DFT results

According to r²SCAN, TiNbFe2 (P4/mmm) has a mean atoms-in-molecules (AIM) basin volume for Ti of 10.3 Å^3, a mean atoms-in-molecules (AIM) basin volume for Nb of 14.4 Å^3 and a mean atoms-in-molecules (AIM) basin volume for Fe of 15.7 Å^3.